First-principles data

Task: estimate the PBEsol result for MgRuIn (Amm2).
Answer: θ_D from the mean sound velocity 357.7 K

Q: What does MACE-MPA-0 (machine-learned potential) give for orthorhombic AlGa2B2As5 (#44)?
A: The θ_D from the mean sound velocity is 337.1 K.

Task: estimate the PBEsol result for Cd2HfZrN4 (P2/m) (on the lattice of Mg2HfZrN4).
Answer: θ_D from the mean sound velocity 494.9 K

Q: What does r2SCAN give for MgAgZn2Te4 (Ama2)?
A: The θ_D from the mean sound velocity is 165.6 K.

Q: What does PET-OMAD-S (machine-learned potential) give for orthorhombic In3GaP2Sb2 (#38)?
A: The θ_D from the mean sound velocity is 229.1 K.

Task: estimate the LDA result for trigonal RhLiNa2H6 (#164).
Answer: θ_D from the mean sound velocity 367.3 K

Task: estimate the PBEsol result for monoclinic ScAgMgSe3 (#8).
Answer: θ_D from the mean sound velocity 159.7 K

Task: estimate the PBEsol result for trigonal AlB2P2Sb (#156).
Answer: θ_D from the mean sound velocity 565.1 K

Task: estimate the PBEsol result for trigonal ZnHgMgS3 (#156).
Answer: θ_D from the mean sound velocity 242.1 K

Q: What does BEEF-vdW give for cubic AgCu7 (#225) (with the lattice vectors of Pd7Ag) (remark: doubtful)?
A: The θ_D from the mean sound velocity is 234.7 K.

Q: What does MACE-MPA-0 (machine-learned potential) give for tetragonal Ag2USi2 (#139)?
A: The θ_D from the mean sound velocity is 290.1 K.

Task: estimate the PBEsol result for monoclinic Cd4La4SiGe3 (#5).
Answer: θ_D from the mean sound velocity 270.3 K

Task: estimate the AM05 result for trigonal Ba2CN2H2 (#164).
Answer: θ_D from the mean sound velocity 188.1 K

Q: What does PBEsol give for CsTiS2 (R3m)?
A: The θ_D from the mean sound velocity is 326.7 K.

Q: What does PBEsol give for orthorhombic Zr2BN (#63)?
A: The θ_D from the mean sound velocity is 625.9 K.

Task: estimate the PBEsol result for orthorhombic FeRe5 (#65).
Answer: θ_D from the mean sound velocity 413.3 K